First-principles data

The band of the Ge-Cl stretch of Cl bonded to Ge (mixed with the motion of the slab's own bonds; one mode per cell) at the reacting site after the step SiH2Cl2(g) → SiH2Cl* + Cl* (at two bonded surface atoms (bare Ge and bare Ge)) on otherwise H-covered Si(110) (1.3 nm² cell) was studied in DFT (PBEsol) (remark: not checked against measurements; the product may have lower forms; less sure, as it couples to atoms that were held; rough, from few k-points), where its per-cell infrared absorption intensity summed over x and y in the surface plane equals 28 km/mol. Within r²SCAN+rVV10, the reaction Hf(MeCp)2Me(OMe) → C14H19HfO* + H* (by C-H scission; Hf(MeCp)2Me(OMe) = methoxo(methyl)bis(methylcyclopentadienyl)hafnium) at a full inhibitor layer of 3-hexyne (bound by hexyne → C6H9* + ½ H2; 3.4 per nm²), less one molecule per cell, on bare W(110) (1.48 nm² cell) (remark: an unconfirmed saddle) is found to have a q_Bader of the reacting W atom at the transition state of 0.25 e, a q_Bader of the reacting C atom at the transition state of -0.20 e and a q_Bader of the reacting H atom at the transition state of -0.25 e. Within scalar-relativistic r²SCAN, an isolated pair of neutral Ne and Tl atoms (lowest electronic state found, positive if the Tl end is positive) is found to have a net electric dipole at a pair distance of 0.25 Å of -3.52 D, a net electric dipole at a pair distance of 0.3 Å of -2.12 D, a net electric dipole at a pair distance of 0.35 Å of -0.47 D, a net electric dipole at a pair distance of 0.4 Å of -0.70 D, a net electric dipole at a pair distance of 0.45 Å of 0.19 D and a net electric dipole at a pair distance of 0.5 Å of 1.37 D. Within r²SCAN+rVV10, one iridium atom on an unsupported, defect-free monolayer of GaSe (at its deepest site) is found to have a distance of the atom from the monolayer mid-plane of 0.00 Å, a Bader partial charge of iridium of -0.86 e, a Hirshfeld atomic spin moment, Ir of 0.32 Bohr magnetons, a net spin moment of 1 Bohr magnetons, a closest Ir–Ga distance of 2.52 Å and a closest Ir–Se distance of 2.63 Å.